{"compound": "ZrTaN", "space_group": "P4/nmm", "system": "face: (0 0 1)", "method": "DFT-r2SCAN", "minimum surface energy among terminations of the (001) plane [J m-2]": 1.48, "Φ_(001) (most stable termination) [eV]": 1.98}
{"compound": "Ti4SiN3", "space_group": "P63/mmc", "system": "face: (0 0 1)", "method": "DFT-r2SCAN", "minimum surface energy among terminations of the (001) plane [J m-2]": 2.42, "Φ_(001) (most stable termination) [eV]": 5.17}